1. NbWTe4 (space group P-6m2), +3% uniaxial strain along [1-100]: rev-vdW-DF2 lattice parameter along the a axis 3.676 Å, unit-cell parameter c 13.79 Å, ρ 8.256 g/cm3, mean NN distance 2.770 Å, min. Te–1NN distance 2.748 Å, longest Te bond length in the first coordination shell 2.814 Å
2. Cu6Al5 (space group C2/c), +2% biaxial strain in the (001) plane: DFT-LDA calculated band gap 0.00 eV
3. Cd8STe7 (space group Pmmm): DFT (PBEsol) (remark: doubtful) D(E) averaged from about 0.4 eV below to about 0.4 eV above EF 0.304 states/eV per atom
4. CoAg4Al7 (space group P2/m), at 4 GPa: DFT (r2SCAN) volume per atom 15.8 A^3/atom
5. TiCo (space group R-3m): PET-OMat-S (machine-learned potential) volume per atom 13.6 A^3/atom
6. AlB5N6 (space group R32): PBE+D3(BJ) volume per atom 9.4 A^3/atom
7. CuCrAsBr (space group R3m): DFT (PBE) magnetic moment per atom 0.75 μ_B/atom
8. wurtzite ZnS (space group P63mc), +2% biaxial strain in the (0001) plane: DFT (r2SCAN) lattice parameter along the a axis 3.879 Å, unit-cell parameter c 6.175 Å, ρ 4.021 g/cm3, mean NN distance 2.343 Å, min. Zn–1NN distance 2.343 Å, longest Zn bond length in the first coordination shell 2.360 Å [experiment: unstrained ZnS (wurtzite 2H, P63mc): density 4.09 g/cm³ (X-ray density); unstrained ZnS (wurtzite, P63mc): a = 3.84, c = 6.28 Å]
9. LaLuCO (space group R3m), +3% uniaxial strain along [0001]: DFT (PBEsol) average transverse strain -0.717 %
10. titanium orthosilicate (TiSiO4) (space group Cmmm): DFT (PBEsol) Hill shear modulus 149.6 GPa, E_Hill 375.8 GPa
11. rutile titanium(IV) oxide, +1% biaxial strain in the (001) plane, other dimensions held: DFT (PBEsol) (remark: doubtful) lowest zone-centre optic mode frequency (negative when imaginary) -58.55 cm⁻¹
12. CsNaMgSe2 (space group P-4m2): DFT (PBEsol) ρ 3.528 g/cm3, mean NN distance 2.928 Å, lattice parameter along the a axis 4.732 Å, unit-cell parameter c 7.108 Å, mean bond length between the Na site and its 8 nearest neighbours 3.289 Å
13. germanium(II) fluoride (GeF2) (space group P212121): rev-vdW-DF2 longest F bond length in the first coordination shell 1.922 Å
14. GeBi2Te4, two-dimensional structure, +0.8% uniaxial strain in its plane, at right angles to a shortest lattice vector: DFT (PBE) E_vac − E_VBM 5.21 eV
15. AlB3N4 (space group Imm2), at 2 GPa: revPBE+D3(BJ) electron band mass 0.55 m0
16. MgCdHg2S4 (space group Pmm2): DFT (PBEsol) volume per atom 24.7 A^3/atom